According to LDA on r2SCAN+rVV10 geometries, a free-standing (112) film of 8 cation layers cut from tetragonal (P42/nmc) Hf0.5Zr0.5O2 (indexed on a 3.6 × 3.6 × 5.2 Å cell, Hf and Zr in alternate planes, with 3 HCl taken up on each face per 37 Å² cell) (remark: not checked against measurements; it may have no barrier to the lower form; sensitive to the arrangement of H; only metastable) has a magnitude of the difference between its faces' vacuum levels of 0.02 eV. At the PBEsol on r2SCAN+rVV10 geometries level, a free-standing (100) slab of monoclinic (P21/c) HfO2 with 6 cation layers (after adsorption of 2 NH3 per 27 Å² on each of the two surfaces) (remark: not checked against measurements; sensitive to the arrangement of H) shows a magnitude of the difference between its faces' vacuum levels of 0.02 eV. According to PBEsol on r2SCAN+rVV10 geometries, a free-standing (110) film of 8 cation layers cut from polar orthorhombic (Pca21) ZrO2 (polar axis c, with 1 HCl taken up on each face per 37 Å² cell) (remark: not checked against measurements; sensitive to the arrangement of H) has a magnitude of the difference between its faces' vacuum levels of 0.00 eV. At the r2SCAN on r2SCAN+rVV10 geometries level, the 6-cation-layer rutile (P42/mnm) TiO2(101) slab in vacuum (cell: 2×1, cell area: 50 Å², HCl uptake: 2 per face per cell) (remark: not checked against measurements; sensitive to the arrangement of H) shows a magnitude of the difference between its faces' vacuum levels of 0.00 eV.